Calculated properties

Q: What does SevenNet-l3i5 (machine-learned potential) give for the (001) surface of rutile-type PdF2 in P42/mnm (3.5 Å film)?
A: The specific surface energy is 0.4 J/m².